amorphous Ga43Sn26In25W6 oxide by r²SCAN with HSE06's shift (remark: a learned potential made the glass) -> calculated E_Tauc 3.05 eV, n at 633 nm 1.993